Computed values

Within SCAN, WTaGe2Si2 (Cm) is found to have a DOS within ~0.2 eV of EF of 0.239 states/eV per atom.

WAs2 (C2/m) (+3% uniaxial strain along [010], other dimensions held) was studied in MS2, where its DOS within ~0.2 eV of EF equals 0.420 states/eV per atom.

ZrNi2Si2 (I4/mmm) (-0.75% biaxial strain in the (110) plane) was studied in DFT-PBEsol, where its DOS within ~0.2 eV of EF equals 0.578 states/eV per atom, its E(ε) − E(0) equals 1.555 meV atom⁻¹ and its ⟨σ∥⟩ (tension positive) equals -2.562 GPa.

CaMgAl (Imma) was studied in HISS, where its DOS within ~0.2 eV of EF equals 0.457 states/eV per atom.